trigonal LiTi$_3$S$_6$ in P$\bar{3}$m1; PBE+D3(BJ); volume 16.8 Å³ per atom
monoclinic ordered Sn$_{0.2}$Si$_{0.3}$Ge$_{0.5}$ in Cm, ε$_{biax}$ = -1.2% in the (100) plane; PBEsol; energy relative to the unstrained cell 3.374 meV/atom; mean in-plane stress, positive in tension -1.815 GPa
SnPtS$_2$Se$_2$, sheet; HSEsol (remark: doubtful); electron affinity 4.88 eV
rhombohedral PbNi$_3$SnS$_2$ in R$\bar{3}$m; PBE; lattice constant a 5.526 Å; lattice constant c 13.93 Å; density 7.656 g/cm³; mean distance to the nearest neighbour 2.365 Å; shortest distance from Sn to its first shell of neighbours 2.763 Å; longest distance from Sn to its first shell of neighbours 2.763 Å